With VASP (PBE, half hole), we obtain for the dimer-reconstructed surface with H2P–Si–Si(O)(O)–OCH3 units an O 1s chemical shift of 0.38 eV, a Si 2p core-level shift of the left atom of 0.50 eV and a Si 2p chemical shift for the right-hand atom of 2.85 eV. With DD-r2SCANH with spin-orbit coupling, we obtain for monoclinic Li2ZnSiO4 (Pc, no. 7) a calculated energy gap of 8.01 eV.